Simulation summary

MACE-MPA-0 (machine-learned potential) predicts that TaZr2CN [C2] has a frequency of the lowest Γ-point optical mode (negative values denote imaginary frequencies) of 105.4 cm⁻¹.

SevenNet-0+D3(BJ) (machine-learned potential) gives RbLiMg3O4 [Cm] (remark: without LO-TO splitting) a top zone-centre optical mode of 605 cm⁻¹.

DFT-LDA gives AlAuMg [Cmcm] a computed band gap Eg of 0.00 eV.

DFT-LDA gives NaSrAs [F-43m] an E_f of -0.87 eV per atom.

PET-OMat-S (machine-learned potential) predicts that CoIr3Sb4Te4 [R3] has a frequency of the lowest Γ-point optical mode (negative values denote imaginary frequencies) of 88.81 cm⁻¹.

DFT (PBEsol) gives Sc2IrAg [P4/mmm] an elastic-constant Debye temperature TD of 299.5 K.

DFT (PBEsol) predicts that ScYLa2O6 [P1] has an orientationally averaged electronic relative permittivity εr,∞ of 4.400 and a directionally averaged long-wavelength refractive index of 2.098.

DFT (PBEsol) gives CrCaF6 [R-3] a N(E) within ~0.2 eV of EF of 0.942 states/eV per atom, an electron spin polarization in an energy window around EF of 100 % and a maximum local spin moment of 1.687 μB.

HSE06 hybrid DFT predicts that zinc blende aluminium phosphide [F-43m] ([110] axis strained uniaxially by -1%) has a computed band gap Eg of 2.25 eV. Experiment gives unstrained AlP (cubic, F-43m) a band gap of 2.42 eV.

LDA (VWN)+SOC predicts that AlMo5 [P2/m] has a N(E) within ~0.4 eV of EF of 0.860 states/eV per atom.

HSEsol predicts that beta-gallium(III) nitride has a computed band gap Eg of 3.15 eV. In experiments on it, the band gap is 3.3 eV (zincblende, low temperature).

rev-vdW-DF2 gives ZnSn2HgTe4 [C2/m] a computed band gap Eg of 0.00 eV.

r2SCAN meta-GGA gives Ti4N [Cmmm] a V/N of 14.6 Å³ per atom.

DFT (PBEsol) gives AgMgCsS2 [Cmme] (remark: doubtful) an orientationally averaged effective hole mass (harmonic average) of 0.571 m_0.

DFT (PBEsol) gives TiTa2Si3C6 [P3m1] a frequency of the lowest Γ-point optical mode (negative values denote imaginary frequencies) of 45.96 cm⁻¹.

DFT-LDA gives AuIr2Sc4 [R-3m] a N(E) within ~0.2 eV of EF of 0.528 states/eV per atom.

DFT (PBEsol) gives Cd2GeO4 (cadmium orthogermanate) [C2/m] an effective mass of electrons of 0.19 m_0. Experimentally, Cd2GeO4 (amorphous) has an electron mass of 0.33 m_e.

r2SCAN meta-GGA gives ordered Ga0.2Al0.8As [R3m] a frequency of the lowest Γ-point optical mode (negative values denote imaginary frequencies) of 50.88 cm⁻¹, a mean phonon thermal conductivity κph at a temperature of 300 K of 48.64 W m-1 K-1, a 300 K lattice thermal conductivity (LTC) transverse to the c axis of 56.42 W m-1 K-1 and an average lattice thermal conductivity of the isotopically pure crystal at room temperature of 49.08 W m-1 K-1.

HSE06 hybrid DFT predicts that Al6P5As [P-4m2] ([001] axis strained uniaxially by +1.6%) has a computed Eg (direct) of 2.256 eV.

rev-vdW-DF2 gives CuLiBa2 [P4/mmm] (remark: doubtful: it includes the strain energy of another functional's geometry) an E_f of 0.01 eV per atom.

mBEEF predicts that Pt4YMg [F-43m] has a N(E) within ~0.2 eV of EF of 0.441 states/eV per atom.

r2SCAN meta-GGA gives Nb2CrCN2 [Immm] (biaxial ε∥ = +3%, (010) plane) a N(E) within ~0.4 eV of EF of 0.426 states/eV per atom, a highest Γ-point phonon frequency of the simulation cell of 677.0 cm⁻¹, a maximum local spin moment of 2.524 μB, an E_strain of 28.70 meV atom⁻¹ and a mean biaxial stress (tension positive) of 13.22 GPa.

MACE-MPA-0 (machine-learned potential) gives Ir2MoTi3 [Cmmm] (biaxial ε∥ = -0.5%, (001) plane) (remark: without LO-TO splitting) a top zone-centre optical mode of 243 cm⁻¹.

DFT (PBEsol) predicts that KTaO3 (potassium tantalum oxide) [Pm-3m] (under biaxial strain of +1.5% in the (110) plane, other dimensions fixed) has an E_strain of 7.888 meV atom⁻¹ and a mean biaxial stress (tension positive) of 6.785 GPa.